{"formula": "cubic Zr3TiO8", "sg": "P-43m", "case": "-1.6% biaxial strain in the (001) plane", "xc": "PBEsol+DMFT", "maximum long-time d-shell magnetic moment in the paramagnetic phase [μ_B]": 0.022, "maximum equal-time d-shell moment [μ_B]": 1.180}
{"formula": "tetragonal CuGa2S4", "sg": "I-4", "xc": "PBEsol+DMFT", "maximum long-time d-shell magnetic moment in the paramagnetic phase [μ_B]": 0.013, "maximum equal-time d-shell moment [μ_B]": 0.285, "quasiparticle mass renormalisation": 1.001}